DFT results

With r2SCAN+rVV10, we obtain for Cs2PdBi2 in Cmcm a density of 6.58 g cm⁻³, a decomposition energy (negative if stable) of -38 meV per atom and a cohesive energy per atom of 2.73 eV per atom.